r²SCANh predicts that Ag16PdTa14WO48 [R-3, #148] has a net spin moment of 0.00 Bohr magnetons per atom. r²SCAN+U gives Sr3CrO5 [P4/ncc] a shear modulus μ of 41 GPa and a Young modulus of 99 GPa. r²SCAN+U gives Ni4Ta2O9 (nickel tantalum oxide) [P-3c1, #165] a maximum on-site magnetic moment of 1.70 μB, a magnetization of 0.00 T and a magnetic energy difference ΔE = E_other − E_FM (lowest-energy other order) of -7 meV per magnetic atom. HSE06 predicts that Y2HfS5 (yttrium hafnium sulfide) [Pbam, #55] has a computed band-gap energy of 1.17 eV. r²SCAN0 predicts that IrSi23O47F [Amm2, #38] has a volume per atom of 7.8 Å³ per atom. r2SCAN gives Ti2TaV3C4 (titanium tantalum vanadium carbide) [R-3m, #166] a volume per atom of 11.0 Å³ per atom. r²SCAN+rVV10 predicts that Cs3SbS4 [Pnma] has a crystal density of 3.76 g/cm^3, a ΔE vs. competing phases of -69 meV per atom and a cohesive energy of 3.30 eV per atom. r2SCAN gives In4Nb7Mo5O24 (indium niobium molybdenum oxide) [Pm, #6] a crystal density of 5.44 g/cm^3, a cohesive energy of 5.95 eV per atom and a DOS(E_F) of 0.113 per eV per atom. r2SCAN predicts that Cu at infinite dilution in ordered K0.25Na0.75 [P63/mmc, #194] has an enthalpy of solution of Cu of 1.30 eV, a Cu dissolution enthalpy under solute-saturated conditions of 1.30 eV, a V(cell with one Cu solute) − V(pristine cell) of -53.3 Å³ and a change in heat of solution ΔH_sol on going from the elemental reference to saturation of 0.00 eV. r2SCAN predicts that La2Ni2Se [R-3m] (remark: the magnetic order is undecided) has a net spin moment of 0.07 Bohr magnetons per atom. PBEsol gives the (021) facet of ZrGeSi [Cmcm, #63] a surface energy σ of 1.42 J/m2. r2SCAN gives intermetallic Sr2Ni3 [R-3m, #166] (remark: the magnetic order is undecided) a net spin moment of 0.10 Bohr magnetons per atom.